With HSE06+D3(BJ), we obtain for trigonal Mo₃NbSe₅Te₃ in P3m1, #156 a net magnetic moment of 0.08 μB per atom.
Calculations on tetragonal Pb₃SnZn₂Rh₈Fe₂ in I4/mmm, #139 with HSE06 (remark: doubtful: the run may have ended in a false, metastable or unconverged electronic or spin state) yield a net magnetic moment of 0.54 μB per atom.
With r2SCAN, we obtain for trigonal Pt₇Co₂ in P3̄1m, #162 a net magnetic moment of 0.70 μB per atom.
Calculations on MnF2 in P4/nbm with LMBJ yield a net magnetic moment of 0.00 μB per atom.